compound  system  theory  remark  ⁶⁷Zn NQCC (C_Q) [MHz]  quadrupolar asymmetry
amorphous In-Zn oxide (In:Zn = 1:3)  Zn atom (bonded to 4 O at 1.93 to 2.02 Å), defect-free, quenched sample 5  r2SCAN  such values missed their lab check; a learned potential made the glass  29.3  0.19